First-principles data

r2SCAN-L gives orthorhombic Al₅AuMoTi (Pmm2) a computed energy band gap of 0.0 eV.
rVV10+SOC gives rhombohedral NpO₂F₂ (R3̄m) (+1% uniaxial strain along [11-20]) a net magnetization of 0.2 μB per atom.
PET-OMAD-S (machine-learned potential) predicts that monoclinic Cu₂KRb₃Sb₂ (Pm) (-1.2% uniaxial strain along [100]) has an E(ε) − E(0) of 0.248 meV per atom and an applied uniaxial stress (σ > 0 for tension) of -0.186 GPa.
DFT-HSE06 gives orthorhombic ordered Ba₀.₂₅Ca₀.₇₅O (Cmmm) (at 3 GPa) an atomic volume of 15 A^3/atom.
r2SCAN+D3(BJ)-ATM predicts that laitakarite (Bi4Se3) (R-3m) (+1.2% uniaxial strain along [11-20]) has an E(ε) − E(0) of 0.737 meV per atom and an applied uniaxial stress (σ > 0 for tension) of 0.619 GPa.
DFT-HSE06 gives trigonal SnGa₂Ir₂ (P3̄m1) an atomic volume of 17 A^3/atom.
WC gives tetragonal ZrCo₂Si₂ (I4/mmm) (+3% biaxial strain in the (100) plane) a DOS within ~0.2 eV of E_F of 0.534 states/eV per atom.
vdW-DF-cx predicts that Mg4SSe3 (Amm2) has a hole effective mass m_h* harmonically averaged over directions of 0.564 m₀.